Simulation summary

Task: estimate the PBEsol ΔSCF on r2SCAN+rVV10 geometries result for a surface Hf atom (bonded to 6 O, and to S of the adsorbate; 3.3 Å below the adsorbate-free surface's top heavy atom) beside intact adsorbed HexSH on amorphous HfO2 with 6.7 OH groups/nm² (coverage 0.84 per nm²) (remark: its lab check passed, but had no case like this; one small patch, and a learned potential made the glass; its calibration, in a metal, may not carry over; less sure for a transition metal in a compound).
Answer: Hf 4f7/2 core-level binding energy (CLBE, from the surface's pre-adsorption vacuum level, aligned to one measured peak) 20.35 eV

Task: estimate the r2SCAN ΔSCF on r2SCAN+rVV10 geometries result for a Hf atom (in CH3Cl2HfO; bonded to O and 2 Cl, and to 2 O of the surface) of the adsorbed product of the step O-HfCl3* + MeOH → O-HfCl2(OMe)* + HCl (earlier: HfCl4 binds at O-H and loses Cl as HCl) on (101)-oriented α-cristobalite SiO2 with a single-silanol surface concentration of 4.9 × 10¹⁴ cm⁻² (coverage 0.61 per nm²) (remark: its lab check passed, but had no case like this; its calibration, in a metal, may not carry over; the product may have lower forms; less sure for a transition metal in a compound).
Answer: Hf 4f7/2 core-level binding energy (CLBE, from the surface's pre-adsorption vacuum level, aligned to one measured peak) 22.81 eV